Computed values

wurtzite BeO (space group P6₃mc), Si atom occupying an O lattice site (SiO) | r²SCAN (remark: this charge state isn't settled) | off-center displacement of Si (charge state +6) 1.59 angstrom | nearest-neighbour Si–Be distance, charge state +1 2.06 angstrom | off-center displacement of Si (charge state +1) 0.11 angstrom